First-principles data

crystal & case & functional & remark & activation barrier from the separately adsorbed reactants [eV] \\
\hline
the reaction W(CH3)2* + O* → W(CH2)(CH3)* + OH* on W(110) & - & r2SCAN+rVV10//rev-vdW-DF2 & the same calculation in rev-vdW-DF2 missed its lab check & 1.46 \\
reaction Ru(cod)(CO)3* + O* → Ru(CO)3* + cyclo[CH(O)CH2CH2CHCHCH2CH2CH]* on Ru(0001) & cod: 1,5-cyclooctadiene & RPBE//rev-vdW-DF2 & a ligand is bound by another atom than usual; the barrier may be too low, as DFT didn't follow the whole path; a much lower path may exist; only an estimate, as no saddle converged & 3.55 \\
Mo(NH)Cl* + H* → Mo(NH)* + HCl* on the Mo/N-terminated β-Mo$_{2}$N(001) surface & - & rev-vdW-DF2 & this method missed its lab check; the program warned about an electronic state; probably too high; only an estimate, as no saddle converged & 3.05 \\
MoF$_{6}$* + SiH$_{3}$* → MoF$_{5}$* + SiH$_{3}$F* on Mo$_{3}$Si(110) (Si termination) & - & optB88-vdW//rev-vdW-DF2 & the same calculation in rev-vdW-DF2 missed its lab check; DFT didn't follow the whole path; further bonds break past the saddle & 0.54 \\
cyclo[CCH(O)CH$_{2}$CH$_{2}$CCHCH$_{2}$CH]* + O* → cyclo[CCH(O)CH$_{2}$CH$_{2}$CCHCHCH]* + OH* on Rh(211) & - & r2SCAN+rVV10//rev-vdW-DF2 & the same calculation in rev-vdW-DF2 missed its lab check; the slab's lower magnetic state isn't used & 1.49 \\
CH$_{3}$CC + O → CH$_{2}$CC + OH reaction with all species adsorbed on Cu(111) & - & rev-vdW-DF2 & this method missed its lab check & 0.53 \\
CH$_{2}$C(CH)CH$_{2}$ + O → CH$_{2}$C(C)CH$_{2}$ + OH reaction with all species adsorbed on Mo(111) & - & rev-vdW-DF2 & this method missed its lab check & 0.85 \\
H$_{2}$O(ad) + O(ad) → 2 OH(ad) on Al$_{3}$Ta(110) (Al termination) & - & r2SCAN+rVV10//rev-vdW-DF2 & the same calculation in rev-vdW-DF2 missed its lab check & 0.28 \\
reaction NH$_{2}$* + O* → NH* + OH* on the Al/Ni-terminated NiAl(110) surface & - & optB88-vdW//rev-vdW-DF2 & the same calculation in rev-vdW-DF2 missed its lab check; a lower minimum lies just before the saddle & 1.13 \\
reaction between AlI$_{2}$ and Co(tmeda)Cl$_{2}$ giving AlClI$_{2}$ and Co(tmeda)Cl on the Al/Co-terminated (110) facet of CoAl (all species adsorbed) & tmeda: tetramethylethylenediamine & r2SCAN+rVV10//rev-vdW-DF2 & the same calculation in rev-vdW-DF2 missed its lab check; the energy of spin polarization is rev-vdW-DF2's; a bond is so stretched that an adsorbate may be little more than its pieces; may be too high, as its change with spin is borrowed; the barrier may be far too high, as the path may not begin at the reactant's lowest pose; the slab's lower magnetic state isn't used; further bonds break past the saddle & 0.92 \\
surface reaction iPr-amd(ads) + CH$_{3}$CH$_{2}$OH(ads) → HiPr-amd(ads) + CH$_{3}$CH$_{2}$O(ads) on Co(0001) & HiPr-amd: N,N'-diisopropylacetamidine, iPr-amd: N,N'-diisopropylacetamidinate & rev-vdW-DF2 & this method missed its lab check & 0.19 \\
reaction Ti(CH3CH(CH3)O)2N* + H* → Ti(CH3CH(CH3)O)N* + CH3CH(CH3)OH* on N/Ti-terminated TiN(100) & - & r2SCAN+rVV10//rev-vdW-DF2 & the same calculation in rev-vdW-DF2 missed its lab check; the saddle is only one stage's, and another may be higher; DFT didn't follow the whole path & 2.06 \\
the reaction RhCl* + H* → Rh* + HCl* on Si-terminated MnP-type RhSi(011) (axes b < a < c) & - & rev-vdW-DF2 & this method missed its lab check & 1.40 \\
the reaction CoCl* + H* → Co* + HCl* on Si-terminated CoSi2(111) & - & rev-vdW-DF2 & this method missed its lab check & 1.31 \\
Si$_{3}$H$_{8}$* + F* → SiH$_{3}$SiH$_{2}$SiH$_{2}$* + HF* on Si-terminated tetragonal MoSi$_{2}$(112) & - & optB88-vdW//rev-vdW-DF2 & the same calculation in rev-vdW-DF2 missed its lab check & 2.05 \\
reaction Sc(C$_{2}$H$_{5}$)I$_{2}$* + H* → ScI$_{2}$* + C$_{2}$H$_{6}$* on the Al/Sc-terminated Al$_{3}$Sc(111) surface & - & optB88-vdW//rev-vdW-DF2 & the same calculation in rev-vdW-DF2 missed its lab check; the saddle is only one stage's, and another may be higher; DFT didn't follow the whole path & 0.80 \\